First-principles data

Q: What does HSE06 give for substitutional silicon on the arsenic site paired with a gallium vacancy defect in gallium arsenide (ground-state configuration in each charge state) (remark: it may have changed its form)?
A: The strain-induced change in formation energy of the defect in charge state -2 with the Fermi level at the valence band maximum, most favourable orientation, (001) biaxial strain of -2% is -466 meV.